[r2SCAN] Ba3SnTa2O9 in P-3m1: shear modulus = 45.5 GPa, modulus of elasticity = 121 GPa, ν = 0.32, ρ_calc = 7.43 g/cc, modulus of hydrostatic compression = 113 GPa, universal anisotropy = 0.33
[r²SCAN+rVV10] C12H6MnN2O4 in C2/c: shear modulus = 9.7 GPa, modulus of elasticity = 25.3 GPa, ν = 0.30, ρ_calc = 1.70 g/cc, modulus of hydrostatic compression = 9.6 GPa, universal anisotropy = 11
[r2SCAN] PdCuAl2 in P4/mmm, #123: shear modulus = 58.8 GPa, modulus of elasticity = 157 GPa, ν = 0.33, ρ_calc = 6.84 g/cc, modulus of hydrostatic compression = 155 GPa, universal anisotropy = 3.1
[r2SCAN] SrLaAg3 in Cmcm, #63: shear modulus = 16.2 GPa, modulus of elasticity = 43.4 GPa, ν = 0.34, ρ_calc = 6.60 g/cc, modulus of hydrostatic compression = 42.5 GPa, universal anisotropy = 0.47